Calculations on Mg2InNbO6 (space group R3) with r2SCAN+SOC yield a valence spin splitting of 22 meV, a conduction spin splitting of 2 meV and a conduction spin splitting coefficient α of 0.07 eV Å. Calculations on wurtz-stannite Ag₂CdSnS₄ with r2SCAN+SOC yield a valence spin splitting of 0.00 meV, a valence spin splitting coefficient α of 0.06 eV Å, a conduction spin splitting of 0.00 meV and a conduction spin splitting coefficient α of 0.08 eV Å. Calculations on NaTl2InCl4 (space group P2/m) with r2SCAN+SOC yield a valence spin splitting of 0.00 meV, a valence spin splitting coefficient α of 0.00 eV Å, a conduction spin splitting of 0.00 meV and a conduction spin splitting coefficient α of 0.00 eV Å. Calculations on NaSrVO₄ (space group P2₁/c, #14) with r2SCAN+SOC yield a valence spin splitting of 0.00 meV, a valence spin splitting coefficient α of 0.00 eV Å, a conduction spin splitting of 0.00 meV and a conduction spin splitting coefficient α of 0.00 eV Å. With r2SCAN+SOC, we obtain for SeOF (space group P1, #1) a valence spin splitting of 5 meV, a valence spin splitting coefficient α of 0.09 eV Å, a conduction spin splitting of 13 meV and a conduction spin splitting coefficient α of 0.20 eV Å. Calculations on C₂₀H₁₁NO₂ (space group C2/c, #15) with r2SCAN+SOC yield a valence spin splitting of 0.00 meV, a valence spin splitting coefficient α of 0.00 eV Å, a conduction spin splitting of 0.00 meV and a conduction spin splitting coefficient α of 0.00 eV Å. With r2SCAN+SOC, we obtain for Al₂S₃ (space group Cmc2₁, #36) a valence spin splitting of 0.00 meV and a conduction spin splitting of 0.00 meV. Calculations on Na2SnTeS4 (space group I-4) with r2SCAN+SOC yield a valence spin splitting of 20 meV, a valence spin splitting coefficient α of 0.07 eV Å and a conduction spin splitting of 23 meV.